Calculated properties

Task: estimate the DFT (r2SCAN) result for a tin dopant on a phosphorus site in BSi2P (I-42d, tetragonal) (substitution level 1/16).
Answer: a-axis length 4.981 angstrom, c lattice constant 9.935 angstrom, average distance from the dopant site to its 4 nearest neighbors 2.474 angstrom and change in cell volume per atom 1.343 %

Q: What does DFT (PBEsol) give for RuFeP2 (Pmc21)?
A: The bulk elastic modulus is 235 GPa.